Calculated properties

When an ordered monolayer of the phosphonic acid C6H7O3P (R-PO(OH)2 → RPO3H* + H*, R = phenyl, H* on a surface anion) on clean monoclinic ZrO2(001) (areal density 2.48 nm⁻², 2-molecule supercell) is calculated with BEEF-vdW on rev-vdW-DF2 geometries (remark: this kind of calculation missed its lab check; such changes were mostly too negative; the surface may rebuild to a lower form; protons moved, so the layer isn't quite the equation's product; includes a rearrangement of the surface), the change in work function after coating, taken as the vacuum-level step with band bending neglected is -1.89 eV. We ran r2SCAN with HSE06 band edges on P(i) in orthorhombic YF3 [Pnma, orthorhombic] (remark: a lower state may be missing; an unsure finite-size correction; the host's gap may be too narrow) and found that its (+3/+5) thermodynamic transition level above the valence band edge is 3.51 eV, its (+3/+5) thermodynamic transition level below the conduction band edge is 6.74 eV, its (+1/+3) thermodynamic transition level above the valence band edge is 4.77 eV and its (+1/+3) thermodynamic transition level below the conduction band edge is 5.48 eV. We ran RPBE//rev-vdW-DF2 on SiH2I2* → SiHI2* + H* on Cl-precovered, Si-terminated NbSi2(10-12) (9.1 Cl/nm²) (supercell area of 1.53 nm²) (remark: the layer has a lower arrangement that the search missed; the surface itself rearranges; counts from the reactant's rearranged layer; the top may be too high, as its layer is in a higher form than the reactant's; the search may have missed a lower arrangement of the layer; may include a further rebuilding of the surface) and found that its transition-state energy referenced to the vapour-phase reactant is 2.83 eV. When the gas-phase reaction ScCl3(pyridine) + e⁻ → ScCl2(pyridine)⁺ + Cl⁻ + e⁻ (py: pyridine) is calculated with ωB97M-V//ωB97X-D3(BJ) (remark: not checked against measurements), the thermodynamic energy threshold E_thr at 0 K is 7.42 eV. When the band of the bend of CH bonded to two C and Hf (the 2nd highest in wavenumber of 6 such; 2 modes per cell) at the reacting site after the step O-H* + HfCp2Cl2 → O-Hf(C5H5)2Cl* + HCl on OH-terminated α-cristobalite SiO2(101) with 4.9 single Si-OH groups per nm² (1.6 nm² surface cell) is calculated with r2SCAN+rVV10 (remark: such values missed their lab check in r2SCAN+rVV10; the product may have lower forms), the intensity-weighted harmonic frequency ΣI_iω_i/ΣI_i is 1282 cm-1 and the harmonic frequency ω of the deuterated analog (D for H) is 1006 cm-1. When the reaction Si-O + H2S → Si-SH + H-O of one molecule with one Si-O bond in SiO2 glass with six Si atoms per OH group (represented by Si36O75H6) (attack at the Si of one SiO4 unit, 1.61 Å bond taken as typical, leaving O shared by 2 Si with a bridging angle of 150°) is calculated with PBE0-D3(BJ) on r2SCAN+rVV10 geometries (remark: the glass is a bond-switching model), the calculated E_LUMO − E_HOMO at Γ for the starting cell without the molecule is 8.26 eV, the calculated reactant-state energy gap of the cell at the Gamma point (molecule alongside) is 6.10 eV, the calculated Γ-point band gap of the cell at the transition state is 5.86 eV and the calculated Eg (supercell, Γ, product state) is 6.59 eV. We ran harmonic transition-state theory on optB88-vdW//rev-vdW-DF2 on the reaction Si2H6* → SiH3SiH2* + H* on Si-terminated tetragonal WSi2(112) precovered with 4.8 CH3 per nm² (1.24 nm² cell) (remark: the same calculation in rev-vdW-DF2 missed its lab check on clean surfaces' barriers; the layer rearranges into a higher form than its reference, and a lower one may exist) and found that its common logarithm of the rate constant of the back reaction in s⁻¹ per site, at 300 °C and unit coverages is 8.2. When a Zn atom (bonded to 4 O; 3.74 Å from the defect) at interstitial H (charge +1; as a hydroxyl; nearest metals Zn at 2.2 Å, Zn at 2.4 Å, Zn at 2.4 Å, Zn at 2.5 Å and Zn at 3.2 Å) in non-crystalline In–Ga–Zn oxide with [In]:[Ga]:[Zn] = 2:1:3 is calculated with r2SCAN meta-GGA (remark: not checked against measurements; a learned potential made the glass; includes a lasting rearrangement of the glass; without the cell's charged background, about 0.2 eV higher per unit of positive charge; with the core hole its sign may differ), the initial-state chemical shift of the Zn 1s binding energy from its mean in the defect-free film is -0.40 eV and the initial-state Zn 1s core-level binding energy shift relative to the same atom in the defect-free structure is 0.04 eV.